{"compound": "zinc-blende NbN", "space_group": "F-43m, #216", "system": "(110) facet, 11.8-Å-thick slab", "method": "DFT (PBE)", "mean NN distance [Å]": 2.022, "distance between the top and bottom atomic planes of the slab [Å]": 10.37, "minimum nearest-neighbour distance [Å]": 1.948}
{"compound": "BaPtGe", "space_group": "P213, #198", "system": "(001) facet, 13.7-Å-thick slab", "method": "DFT (PBE)", "mean NN distance [Å]": 2.688, "distance between the top and bottom atomic planes of the slab [Å]": 12.11, "minimum nearest-neighbour distance [Å]": 2.406}